DFT results

1. orthorhombic BaSrCdAs2 in Cmc2_1, no. 36: r²SCAN hole effective mass (harmonic mean over directions) 0.293 m0
2. tetragonal Ag3InSb2 in I4/mmm, no. 139: TM ΔE_f 0.17 eV per atom
3. trigonal Na2CdTe2 in P3m1, no. 156: r²SCAN calculated density 4.468 g/cm^3, avg. NN distance r_NN 2.970 angstrom, unit-cell parameter a 4.827 angstrom, c-axis length 7.618 angstrom, ⟨d_NN⟩ (Te site, 7-fold coordination) 3.124 angstrom
4. In3AlP3Sb in Cm: DFT-LDA V/N 25.5 Å3/atom
5. orthorhombic InPO4 in Cmmm, no. 65: HSE calculated bandgap 3.13 eV [experiment: InPO4 (Cmcm): band gap = 3.8 eV]
6. tetragonal BeTe in P4_2/mnm, no. 136: r2SCAN+D4 frequency of the lowest Γ-point optical mode (negative values denote imaginary frequencies) 21.22 1/cm, orientationally averaged electronic relative permittivity ε_r,∞ 6.551, directionally averaged long-wavelength refractive index 2.559, birefringence Δn (n_e − n_o) -0.049 [experiment: BeTe (F-43m): refractive index = 2.65 (at 589 nm); BeTe (zinc blende, F-43m): electronic permittivity = 7 (298 K, infrared reflection)]
7. full-Heusler LuPd2Sn, +2.25% shear, axes [001] and [110]: r²SCAN electronic density of states near the Fermi level (within about 0.2 eV) 0.407 states/eV per atom, mean carrier speed at the Fermi energy 6.098 10⁵ m/s, direction-averaged Drude plasma frequency 4.938 eV, orientation-averaged ρλ product 13.61 10⁻¹⁶ Ω m², E(ε) − E(0) 1.131 meV atom⁻¹, σ_shear 0.909 GPa
8. Hf3SSe4Te in P3m1, +0.5% uniaxial strain along [11-20]: vdW-DF2 electronic density of states near the Fermi level (within about 0.2 eV) 0.181 states/eV per atom